Formula & Space group & System & Functional & Remark & Result \\
\hline
paramontroseite vanadium dioxide & - & substitutional La impurity at the vanadium site, 1 in 8 & vdW-DF-cx & - & DOS within ~0.4 eV of EF 0.315 states/eV per atom; spin polarization near EF 77.09 %; total magnetization of the cell 5.982 Bohr magnetons; largest on-site spin moment 1.608 Bohr magnetons \\
rhombohedral antimony & R-3m, no. 166 & substitutional Ni, 1 in 32 & MN12-SX & - & DOS within ~0.4 eV of EF 0.237 states/eV per atom \\
Au5 Sn1 Y6 & Cmmm, no. 65 & - & r²SCAN & - & DOS within ~0.4 eV of EF 0.612 states/eV per atom \\
Cr1 Mg2 Mn3 S8 & R-3m, no. 166 & - & MS-PBEl & - & DOS within ~0.4 eV of EF 0.603 states/eV per atom; spin polarization near EF -4.84 %; largest on-site spin moment 3.048 Bohr magnetons \\
As1 N2 Sb1 Ti4 & P-6m2, no. 187 & substitutional Si impurity at the As site, 1 in 4 & PBEsol & - & DOS within ~0.4 eV of EF 0.558 states/eV per atom \\
In2 Pd1 & I4/mcm, no. 140 & neutral In vacancy, 24-atom cell & r²SCAN+SOC & - & DOS within ~0.4 eV of EF 0.386 states/eV per atom \\
Cd1 Cu4 Yb1 & F-43m, no. 216 & neutral H interstitial, 24-atom cell & r²SCAN & doubtful: the average over energy may be far from the value at the Fermi level itself, and can even change the other way & DOS within ~0.4 eV of EF 1.884 states/eV per atom \\
In4 Ni1 & R-3m, no. 166 & substitutional Zn impurity at the In site (12-fold site), 1 in 28 & r²SCAN & - & DOS within ~0.4 eV of EF 0.427 states/eV per atom \\